Computed values

formula & symmetry & system & functional & surface energy [J m-2] \\
\hline
cesium hexafluorobromate(11-20) surface & R-3m & 11.5 Å thick film & r2SCAN & 0.11 \\